Simulation summary

compound & system & theory & remark & result \\
\hline
Ga vacancy near the amorphous Al2O3/amorphous InGaZnO4 interface & 2.2 Å from interface 1 on the amorphous InGaZnO4 side & TASK & one site in one model; one charge is only metastable; the glass itself may hold the carrier; includes a wider rearrangement of the stack; the same calculation in HSE06 missed its lab check & ε(+3/+1) − E_VBM, a-InGaZnO4 -0.32 eV; ε(+2/+1) − E_VBM, a-InGaZnO4 -0.82 eV \\
N substituting for O near the a-SiO2/a-InGaZnO4 interface & 1.3 Å deep in the a-InGaZnO4 layer measured from interface 1, bonded to 1 Ga and 2 In & r²SCAN & one site in one model; a metastable level in HSE06; the glass itself may hold the carrier; not converged with the cell's size; the same calculation in HSE06 missed its lab check & ε(+1/0) − E_VBM, a-InGaZnO4 0.33 eV \\